Calculated properties

rutile SnO2 (P42/mnm), Au on Sn's site, net spin 0 μB at charge +1 and 1 μB at charge 0 by HISS + one-dimensional multiphonon theory with HSE06 coupling (remark: other routes probably dominate; such values missed their lab check badly, and real capture can be far faster) => direct non-radiative multiphonon capture cross-section for holes at 300 K, defect initially in charge state 0 5.1e-22 cm²
substitutional nitrogen (N_O) near the interface in an amorphous Al2O3-on-InGa3Zn2O8 stack, both layers amorphous, 0.7 Å into the amorphous Al2O3 from interface 1, at a site bonded to 3 Al, Fermi level at the VBM of amorphous InGa3Zn2O8, against N2 molecules and O2 molecules by HISS (remark: one site in one model; not checked against measurements) => E_f (q = 0) 5.30 eV, E_f (q = -1) 8.07 eV
amorphous Si3N4 with 4.3 F and 4.3 NH per nm², surface N atom (bonded to H and 2 Si, and to Ga of the adsorbate; 0.8 Å below the adsorbate-free surface's top heavy atom) beside intact adsorbed GaMe3, coverage 0.86 per nm² by PBEsol ΔSCF on r2SCAN+rVV10 geometries (remark: its lab check passed, but had no case like this; one small patch, and a learned potential made the glass; the surface is metastable, as it has a lower form) => BE(N 1s) relative to E_vac of the surface prior to adsorption (single-line experimental calibration) 403.28 eV, N 1s relative binding energy (substrate line set to zero) 0.35 eV
reaction chd* → cyclo[CH2CHCHCHCHCH]* + H* on Ir(111) precovered with 2.5 Me-amd per nm², 1.61 nm² cell, Me-amd: N,N'-dimethylacetamidinate, chd: 1,3-cyclohexadiene by r2SCAN+rVV10//rev-vdW-DF2 (remark: the same calculation in rev-vdW-DF2 missed its lab check on clean surfaces' barriers; any barrier to entering the layer is left out) => transition-state energy relative to the gas-phase reactant -1.40 eV
interstitial O near the a-Al2O3/a-In3GaZn2O8 interface, site 2.9 Å deep on the a-Al2O3 side of interface 2, coordination 2 Al + 1 In for q = +2, 2 Al + 1 Zn for q = -2 by HSE06 (remark: one site in one model; includes a wider rearrangement of the stack; the defect moves or rebonds away from this site; not converged with the cell's size; its depth differs with its charge; this method missed its lab check) => (0/-2) charge transition level above the VBM of amorphous In3GaZn2O8 1.46 eV, conduction band minimum of amorphous In3GaZn2O8 minus the (0/-2) charge transition level 0.80 eV, (0/-2) charge transition level above the VBM of amorphous Al2O3 1.93 eV, conduction band minimum of amorphous Al2O3 minus the (0/-2) charge transition level 3.50 eV
Zn4SeS3 (P-43m), B on S's site, an ordered alloy, in the growth that favours it most, with chemical potentials relative to the elements of -0.04 eV for B and -1.97 eV for S by r2SCAN with HSE06 band edges (remark: not checked against measurements) => formation energy in the +3 charge state with the Fermi level at the valence band maximum 1.51 eV, formation energy in the +2 charge state with the Fermi level at the valence band maximum 2.58 eV, formation energy in the 0 charge state with the Fermi level at the valence band maximum 4.11 eV, formation energy in the -1 charge state with the Fermi level at the valence band maximum 5.45 eV, formation energy in the -2 charge state with the Fermi level at the valence band maximum 7.87 eV, defect formation energy E^f for a mid-gap Fermi level 3.93 eV
RhCl(PF3)2(ads) → Rh(PF3)2(ads) + Cl(ads) on the Rh(100) surface by rev-vdW-DF2 (remark: this method missed its lab check; it probably has a faster way to split) => transition-state energy relative to the gas-phase reactant -3.74 eV
cubic In2O3, v_In–Hf_In complex, q = -1, S = 1/2, 6-fold and 6-fold coordinated In sites with mean O–In distances of 2.18 and 2.19 Å, approximate C1 symmetry by PBEsol on HSE06 geometries (remark: this charge is never the stable one) => N↑ − N↓ summed over all Hf atoms 0.00 electrons, N↑ − N↓ summed over all In atoms -0.02 electrons, N↑ − N↓ summed over all O atoms 1.02 electrons
x = 1.75 composition of a-SiOₓ modeled by Si40O70, reaction Si-O + H2 → Si-H + H-O of one molecule with one Si-O bond, for one 1.65 Å bond between the attacked Si (bound to 3 O, 1 Si) and the leaving O (bound to 2 Si, bond angle 135°), selected for a low-energy transition state by r2SCAN on r2SCAN+rVV10 geometries (remark: barely checked against measurements; the glass is a bond-switching model; probably about 0.2 eV too low, to judge by coupled cluster on molecules) => E_TS (vs. free gas + empty glass) 1.99 eV, reaction barrier measured from the molecule's most stable state beside the bond 2.01 eV
pristine monoclinic HfO2(001), F atom (bonded to Hf of the surface) of reacted MoF6 (split into F4Mo (on Hf and O) and 2 × F (on Hf)), surface coverage 0.95 nm⁻² by r2SCAN on r2SCAN+rVV10 geometries (remark: the surface is metastable, as it has a lower form; other products may be lower) => net Bader charge of the fluorine atom in the ground state -0.71 e, Bader charge on F in the core-hole state, including the charge of the hole 0.03 e, ΔN_Bader of the adsorbate (core-hole state minus ground state, overestimates charge transfer) 0.19
the gas-phase abstraction Cu(Me-amd) + Cl → Cu(CH3NC(CH3)NCH2) + HCl, Me-amd: N,N'-dimethylacetamidinate by CCSD(T)//ωB97X-D3(BJ) (remark: the same calculation in ωB97M-V missed its lab check on transition metals' reaction enthalpies) => enthalpy change from reactants to products at 298 K -95.0 kJ/mol
initially bare GaN(10-10), after replacing 2 N by 3 O at 1.0 places per nm², simulation cell with a 0.99 nm² cross-section parallel to the surface by r2SCAN+rVV10 => back-bond scission count per cell 0
reaction Ru(cymene)(chd)* → Ru(cyclo[CH2CHCHCHCHCH])(cymene)* + H* on Ru(10-15) precovered with 5.9 NH per nm², 1.69 nm² cell, chd: 1,3-cyclohexadiene, cymene: p-cymene by RPBE//rev-vdW-DF2 (remark: the layer rearranges into a higher form than its reference, and a lower one may exist; an adsorbate's ring lies on the surface, and has nearly left its metal; an adsorbed state may be short-lived; the search may have missed a lower arrangement of the layer; the reactant is unbound in this method, so this means little) => activation energy (E_a) relative to the adsorbed reactant state 0.34 eV
amorphous phase of In-Ga-Zn-O with 3:1:2 cation stoichiometry, O atom (bonded to 3 In and 1 Ga; 3.79 Å from the defect) at two interstitial H from a split H2 (charge 0; as one H on metal and a hydroxyl; the metals nearest to either H are Zn at 1.6 Å, Zn at 1.9 Å, Ga at 2.3 Å, Zn at 2.5 Å and In at 2.7 Å) by LAK on r2SCAN geometries (remark: such values missed their lab check; a learned potential made the glass; includes a lasting rearrangement of the glass; the sign means little, as η is near 1) => ¹⁷O quadrupolar coupling constant C_Q -2.95 MHz
Ta3N5 (Cmcm, No. 63), Sc_Ta, at the 4c position, 6 × N at ⟨d⟩ = 2.08 Å by r2SCAN => unpaired electron count at charge +3 1, unpaired electron count at charge +2 0.0, on-site magnetic moment of Sc in the +3 charge state, integrated over the PAW sphere 0.06 Bohr magnetons
non-crystalline Ga-Zn oxide of metal composition Ga:Zn = 2:1, O atom (bonded to 2 Ga and 1 Zn; 3.66 Å from the defect) at an O vacancy (charge 0; the missing O was bonded to 2 Ga and 1 Zn; nearest metals Zn at 1.3 Å, Ga at 1.6 Å, Ga at 2.8 Å, Ga at 3.2 Å and Ga at 3.5 Å) by LAK on r2SCAN geometries (remark: such values missed their lab check; a learned potential made the glass; includes a lasting rearrangement of the glass) => ¹⁷O quadrupolar coupling constant C_Q 5.11 MHz
aqueous-phase scission of the Si-O linkage by H2PO4⁻ in the Si(CH3)2(OH)-OSi(OH)3 cluster representing an organosilicate low-κ dielectric, associative attack at 1 molar etchant, with 3 more water molecules included explicitly by ωB97M-V/SMD//B3LYP-D4 (remark: this method missed its lab check; a lower path may exist) => free energy of activation ΔG_act (25 °C, max. rise from reactants or any prior minimum) 103.0 kJ/mol, base-10 logarithm of the per-bond Eyring rate in s⁻¹ at 25 °C and an etchant concentration of 1 mol L⁻¹ -5.2, log10 of the dilute-limit bimolecular TST rate constant per bond in M⁻¹ s⁻¹ at 25 °C -3.5
OH/H-terminated AlN(10-10) (one OH on each top-layer Al, one H on each top-layer N), surface O atom (bonded to 2 H and Al; donating 2 H bonds to O; level with the adsorbate-free surface's top heavy atom) beside reacted WF6 (turned into F6OW (with O from the slab, on Al)), surface coverage 1.08 nm⁻² by HSE06 ΔSCF on r2SCAN+rVV10 geometries (remark: its lab check passed, but had no case like this; the surface is metastable, as it has a lower form; other products may be lower) => BE(O 1s) relative to E_vac of the surface prior to adsorption (single-line experimental calibration) 538.95 eV
non-crystalline In-Zn oxide of metal composition In:Zn = 2:1, Zn atom (bonded to 4 O; 2.42 Å from the defect) at an O vacancy holding two H (charge +2; as one H on metal and a hydroxyl; the missing O was bonded to 4 In; nearest metals In at 1.9 Å, In at 2.4 Å, In at 2.5 Å, In at 2.9 Å and Zn at 3.5 Å) by LAK on r2SCAN geometries (remark: such values missed their lab check; a learned potential made the glass) => ⁶⁷Zn quadrupole coupling constant (C_Q) 18.2 MHz
α-cristobalite SiO2(101) with 4.9 single silanols per nm², Si atom (in H5O3Si2; bonded to H, O and Si, and to O of the surface) of the adsorbed product of the step O-SiH2(SiH3)* + O3 → O-SiH(SiH3)(OOOH)* (earlier: Si3H8 binds at O-H and loses SiH3 as SiH4), coverage 0.61 per nm² by r2SCAN+rVV10 (remark: the product may have lower forms) => d(Si–H) 1.48 angstrom, d(Si–O) 1.68 angstrom, Si–Si bond length 2.35 angstrom, adsorbate–surface Si–O bond length 1.63 angstrom, height relative to the topmost heavy atom of the surface before adsorption 1.6 angstrom
ZnO:Bi (P6₃mc) with [Bi] = 5.9×10²⁰ cm⁻³ (1.39% of Zn sites), periodically doped with neutral impurities, r2SCAN cell parameters from before doping, excluding SOC by LAK on r2SCAN geometries (remark: the same calculation in HSE06 missed its lab check) => ΔE_BM (pristine host, rigid-band model, equal electron density) 0.923 eV, Drude effective mass of the dopant-free host with as many conduction electrons, modelled with rigid bands 0.398 m₀, unscreened intraband plasma energy ħω_p of the dopant-free host with the Fermi level rigidly shifted to the same electron density 1.43 eV
ScAl7N8 (Cm), Ce on Sc's site, an ordered alloy by r2SCAN => cerium Bader net charge at a total defect charge of +1 2.03 e, cerium Bader net charge at a total defect charge of 0 1.76 e, cerium Bader net charge at a total defect charge of -1 1.45 e
Si(100)-(2×1), with one H on each dimer atom, band of the wag of H bonded to two B (mixed with the motion of the slab's own bonds; Si-B stretch of BH bonded to B and Si; the lower in wavenumber of 2 such; one mode per cell) at the reacting site after the step Si-H* + B2H6 → Si-B2H5* + H2, 1.2 nm² cell by r2SCAN+rVV10 (remark: not checked against measurements; the product may have lower forms) => infrared band strength per cell for out-of-plane polarisation 2.4 km/mol
N_2O≡Si• dangling bond with added S, near the Si4O5N2/Si(001) interface, d_int = 4.1 Å (in a-Si4O5N2, from interface #1) by r2SCAN (remark: one site in one model; the site was built around H, so may be tight; a lower structure may be missing; the passivant also bonds to other atoms; not checked against measurements) => passivation reaction energy (negative if exothermic) exchanging atoms with orthorhombic S8 (Fermi level at mid-gap of Si) 0.22 eV, passivation ΔE (exothermic negative) for reaction with H2S giving off H2, Fermi level at gap center of silicon 0.51 eV
corundum (Al2O3), Mg_Al–Ge_Al complex, charge -1, spin 1/2, about C3 symmetry, nucleus: Ge with 6 O at 2.02 to 2.04 Å, part of the defect and with the most spin by HSE06 (remark: this charge is never the stable one) => nuclear quadrupole coupling constant C_Q of ⁷³Ge 6.25 MHz, quadrupole asymmetry parameter 0.00, net unpaired spin inside the atomic Voronoi polyhedron 0.404 electrons, s-orbital spin population in the atom's PAW sphere 0.420 electrons, PAW-sphere p spin population of the atom 0.015 electrons, d-orbital spin population in the atom's PAW sphere -0.002 electrons
Ti(CH3CH(CH3)O)3(SiH3) + CH3CH(CH3)OH product channel of the gas-phase Ti(CH3CH(CH3)O)4 + SiH4 reaction by PBE0-D3(BJ)//ωB97X-D3(BJ) (remark: not checked against measurements) => ΔH‡(298 K) relative to separated reactants on the singlet surface 139.7 kJ/mol
chlorine substituting for oxygen in amorphous indium gallium zinc oxide (In:Ga:Zn = 1:3:6), O site, d(Ga–O) = 1.82, 1.83 Å and d(Zn–O) = 1.98 Å in the defect-free cell by r2SCAN (remark: a learned potential made the glass; not checked against measurements; one site in one model; includes a lasting rearrangement of the glass) => Fermi level, counted upwards from the conduction band minimum, at which the ion takes two electrons and parts into a neutral O vacancy and a distant ion (charge +1) 0.15 eV
amorphous phase of In-Ga-Zn-O with 10:1:1 cation stoichiometry, O atom (neighbours Ga at 1.87 Å (which has 4 O), Zn at 1.89 Å (4 O), In at 2.24 Å (5 O), In at 2.55 Å (5 O)), defect-free quenched configuration #7, spectral broadening 1 eV, measured ZnO peak used as the energy calibration standard by LAK with a full core hole on r2SCAN geometries (remark: not checked against measurements; a learned potential made the glass) => O K-edge XAS peak cross-section (1st of 3 peaks) 1.13 Mb, O K-edge XAS peak cross-section (peak 2 of 3) 0.78 Mb, σ_abs at the 3rd of 3 O K-edge peaks 0.42 Mb
W(CH3)Br4/W(110) by rev-vdW-DF2 (remark: some starts fell apart, so it may be short-lived) => net QTAIM charge on the adsorbate -1.40 e, Δφ on adsorption at 1.14 nm² per adsorbate 0.26 eV, highest unscaled harmonic adsorbate frequency ω_max 2909 cm-1
B3 AlSb, K_Al by DD-RSH-CAM (remark: this charge state isn't settled) => nearest-neighbour K–Sb distance, charge state +1 3.14 angstrom, K displacement from the ideal lattice site, charge state +1 1.44 angstrom
homogeneous gas reaction in which PtCl2(CO) oxidatively adds Cl2 to afford PtCl4(CO) by ωB97M-V//ωB97X-D3(BJ) (remark: this method missed its lab check on activation energies; spin-contaminated) => ΔH‡(298 K) relative to separated reactants on the singlet surface 35.0 kJ/mol
TaC (Fm-3m), Os migration by the vacancy mechanism, on C's site, paired with a vacancy of C, rich limits set by the pure elements or spontaneous vacancies, ignoring other compounds by r2SCAN (remark: this method missed its lab check; diffusion in real samples may be far faster) => activation energy of diffusion with equilibrium vacancies, Ta-rich 2.59 eV, activation energy of diffusion with equilibrium vacancies, C-rich 3.22 eV